Simulation summary

Calculations on an O vacancy in amorphous In-Ga-Zn oxide (In:Ga:Zn = 1:1:2) with HSE06 (relaxed in HSE06) (remark: a learned potential made the glass; not checked against measurements) yield a standard deviation over samples of the long-range migration barrier from the deepest site (charge +2) of 0.16 eV. With HSE06 (relaxed in HSE06), we obtain for V_O in low-density a-InGaZnO₄ (4.75 g/cm³) (remark: a learned potential made the glass; not checked against measurements) a standard deviation over samples of the long-range migration barrier from the deepest site (charge +2) of 0.16 eV.